Computed values

Q: What does r2SCAN give for a neutral Se vacancy (site 1 of 3) in a sheet of Hf3TiS5Se3 (36-atom cell) (remark: doubtful)?
A: The net spin moment of the cell is 2 μB.

Task: estimate the LDA result for Ge substituting for P in SnP2O6F2 [P-3] (1 in 6).
Answer: net spin moment of the cell 1 μB and largest spin moment on one atom 0.132 μB